Calculated properties

We ran r²SCAN on a neutral F interstitial in FrTl2F7 (Cmmm) (30-atom cell) and found that its total magnetization of the cell is 1 Bohr magnetons and its highest spin moment of any atom is 0.669 Bohr magnetons.

When a neutral Br vacancy in RbMnCl2Br (I4/mcm) (30-atom cell) is calculated with r²SCAN (remark: doubtful), the total magnetization of the cell is 0.001 Bohr magnetons and the highest spin moment of any atom is 4.392 Bohr magnetons.

We ran GGA-PBEsol on nitrogen on the oxygen site (N_O) (site 2 of 3) in PbTiSr2O6 (P2_1/c) (on 1 of 24 sublattice sites) and found that its total magnetization of the cell is 1 Bohr magnetons and its highest spin moment of any atom is 0.629 Bohr magnetons.

We ran MS2 on selenium on the nitrogen site (Se_N) (site 3 of 3) in α-P3N5 (C2/c) (on 1 of 30 sublattice sites) and found that its total magnetization of the cell is 1 Bohr magnetons and its highest spin moment of any atom is 0.167 Bohr magnetons.

We ran LDA on lead on the aluminum site (Pb_Al) in AlZn2CuTe4 (I-42m) (on 1 of 5 sublattice sites) (remark: doubtful: the k-mesh, or the interpolation on it, may be too coarse) and found that its total magnetization of the cell is 0.211 Bohr magnetons and its highest spin moment of any atom is 0.038 Bohr magnetons.

When niobium on the germanium site (Nb_Ge) in ZnGeO3 ilmenite (25% Nb doping) is calculated with r2SCAN+D3(BJ), the total magnetization of the cell is 0.952 Bohr magnetons and the highest spin moment of any atom is 0.492 Bohr magnetons.

We ran GGA-PBEsol on carbon on the sulfur site (C_S) (site 8 of 8) in ZnS (P3m1) (on 1 of 24 sublattice sites) (remark: doubtful: the moment doesn't fit the electron count, so bands are partly filled on this k-mesh) and found that its total magnetization of the cell is 1.75 Bohr magnetons and its highest spin moment of any atom is 0.581 Bohr magnetons.

When a neutral cadmium-site vacancy (V_Cd) (site 3 of 3) in Cd5MgTe6 (R3) (24-atom simulation cell) is calculated with r²SCAN (remark: doubtful: the moment doesn't fit the electron count, so bands are partly filled on this k-mesh), the total magnetization of the cell is 1.482 Bohr magnetons and the highest spin moment of any atom is 0.220 Bohr magnetons.

We ran AM05 on a neutral native silver interstitial (Ag_i) in AgRuF6 (R-3) (32-atom simulation cell) and found that its total magnetization of the cell is 11 Bohr magnetons and its highest spin moment of any atom is 1.794 Bohr magnetons.

When a neutral aluminum-site vacancy (V_Al) in NbAlO4 (P2/c) (48-atom simulation cell) is calculated with GGA-PBEsol, the total magnetization of the cell is 3 Bohr magnetons and the highest spin moment of any atom is 0.239 Bohr magnetons.

We ran GGA-PBEsol on aluminum on the silicon site (Al_Si) in monoclinic Gd2SiO5 (on 1 of 4 sublattice sites) and found that its total magnetization of the cell is 55 Bohr magnetons and its highest spin moment of any atom is 6.864 Bohr magnetons.

When As substituting for Se in Zn4S2SeTe (I-4) (1 in 5) is calculated with LDA (remark: doubtful: the moment doesn't fit the electron count, so bands are partly filled on this k-mesh), the total magnetization of the cell is 0.856 Bohr magnetons and the highest spin moment of any atom is 0.144 Bohr magnetons.

When a neutral nitrogen interstitial (N_i) in GaMn4CuSe8 (I-4m2) (28-atom simulation cell) is calculated with HISS, the total magnetization of the cell is 31 Bohr magnetons and the highest spin moment of any atom is 4.295 Bohr magnetons.

When manganese on the iron site (Mn_Fe) in FeRuSrO6 (P312) (on 1 of 6 sublattice sites) is calculated with r2SCAN+rVV10, the total magnetization of the cell is 35 Bohr magnetons and the highest spin moment of any atom is 2.612 Bohr magnetons.

We ran HSE06 on a neutral molybdenum-site vacancy (v_Mo) (site 1 of 2) in VMo3Se8 (P-6m2) (36-atom simulation cell) (remark: doubtful) and found that its total magnetization of the cell is 6.778 Bohr magnetons.

When neutral antisite aluminum on the phosphorus sublattice (Al_P) (site 2 of 2) in ordered Ga0.5Al2.5N2P (Cm) (24-atom simulation cell) is calculated with LDA (remark: doubtful), the total magnetization of the cell is 0.005 Bohr magnetons.

When zirconium on the iodine site (Zr_I) in KIO2F2 (Pca2_1) (on 1 of 4 sublattice sites) is calculated with r²SCAN, the total magnetization of the cell is 1 Bohr magnetons and the highest spin moment of any atom is 0.293 Bohr magnetons.

When antimony on the vanadium site (Sb_V) in alpha-VSr2O4 (on 1 of 5 sublattice sites) is calculated with HSE06, the total magnetization of the cell is 5 Bohr magnetons and the highest spin moment of any atom is 1.036 Bohr magnetons.

When Ga substituting for Sb (11-fold site) in Li2Sb (P-62c) (1 in 12) is calculated with r²SCAN (remark: doubtful: the moment doesn't fit the electron count, so bands are partly filled on this k-mesh), the total magnetization of the cell is 1.611 Bohr magnetons and the highest spin moment of any atom is 0.407 Bohr magnetons.

We ran HSE06 on neutral antisite silver on the indium sublattice (Ag_In) in In2AgMnSe4 (I-42m) (32-atom simulation cell) and found that its total magnetization of the cell is 18.75 Bohr magnetons and its highest spin moment of any atom is 4.498 Bohr magnetons.

When cobalt on the bismuth site (Co_Bi) in tetragonal zircon VBiO4 (I4_1/amd) (on 1 of 8 sublattice sites) is calculated with GGA-PBEsol, the total magnetization of the cell is 4 Bohr magnetons and the highest spin moment of any atom is 2.824 Bohr magnetons.

When Y substituting for Ba in BaAuSb (P63/mmc) (1 in 8) is calculated with WC (remark: doubtful), the total magnetization of the cell is 0.311 Bohr magnetons and the highest spin moment of any atom is 0.088 Bohr magnetons.

We ran GGA-PBEsol on a neutral iodine-site vacancy (V_I) in Au2Cs3I (P4/mmm) (24-atom simulation cell) (remark: doubtful) and found that its total magnetization of the cell is 0.306 Bohr magnetons and its highest spin moment of any atom is 0.003 Bohr magnetons.

When Ru substituting for Bi in skippenite (Bi2Se2Te) (R-3m) (1 in 14) is calculated with HSE06, the total magnetization of the cell is 1 Bohr magnetons.